Within HISS, Sc4Mn5RuSn2 (C2/m, no. 12) is found to have a magnetic moment of 1.5 μB per atom.

K4GaI5 (I4, no. 79) (in the Rb4GaI5 lattice) was studied in RS-DDH+SOC, where its theoretical band gap equals 5.3 eV.